First-principles data

We ran DFT (r2SCAN) on Ge$_\text{P}$ in monoclinic InKP$_{2}$S$_{7}$ (space group C2) (1 in every 6 substituted) and found that its substitution energy E$_{sub}$ is 1.07 eV. When the (100) surface plane of tetragonal NbO$_{4}$Ru (space group P$\bar{4}$2$_{1}$m) (film thickness 7.2 Å) is calculated with SG4, the workfunction is 6.06 eV. We ran EV93 on Pt$_\text{Mo}$ in MoO$_{3}$-II (25% Pt-doped) and found that its total spin moment m$_{s}$ of the cell is 2 Bohr magnetons and its maximum local spin moment is 0.816 Bohr magnetons. We ran DFT (r2SCAN) on monoclinic AlInSc$_{4}$Se$_{2}$ (space group P2/m) and found that its density is 4.556 g cm⁻³, its mean NN distance is 2.760 angstrom, its mean interatomic distance between indium and its 6 nearest neighbouring atoms is 2.971 angstrom and its mean interatomic distance between aluminum and its 6 nearest neighbouring atoms is 2.938 angstrom. When TaAlCo4 (space group F-43m) is calculated with SCAN, the DOS within ~0.4 eV of E$_{F}$ is 1.207 states/eV per atom. We ran rVV10 on a neutral Hf interstitial in Hf2NbS3Te3 (space group P3m1) (36-atom cell) and found that its DOS within ~0.4 eV of E$_{F}$ is 0.367 states/eV per atom. We ran DFT (PBEsol) on the (100) surface plane of TlSe-type GaInTe$_{2}$ (film thickness 4.1 Å) and found that its valence band maximum below the vacuum level is 4.96 eV. When Cl$_\text{Te}$ (site 1 of 6) in monoclinic HgTe$_{3}$Zn$_{2}$ (space group Cm) (1 in every 18 substituted) is calculated with MACE-MPA-0 (machine-learned potential), the substitution energy E$_{sub}$ is -0.64 eV. When the (110) surface plane of tetragonal BaIn$_{2}$Y (space group P4/mmm) (film thickness 13.8 Å) is calculated with r²SCAN+SOC, the DOS within ~0.2 eV of E$_{F}$ is 0.723 states/eV per atom. We ran DFT (PBEsol) on trigonal C$_{3}$In$_{2}$N$_{3}$Ti$_{8}$ (space group P$\bar{3}$m1) and found that its single-crystal elastic constant C33 is 334.1 GPa, its single-crystal elastic constant C44 is 130.7 GPa and its Poisson's ratio (Voigt–Reuss–Hill average) is 0.209. We ran hybrid DFT (HSE06) on the (110) surface plane of tetragonal NbRu$_{4}$Y$_{3}$ (space group P4/mmm) (film thickness 6.9 Å) and found that its workfunction is 3.87 eV. When the (010) surface plane of monoclinic As$_{2}$BIn$_{3}$Sb$_{2}$ (space group Cm) (film thickness 6.3 Å) is calculated with HISS+SOC, the valence band maximum below the vacuum level is 5.31 eV.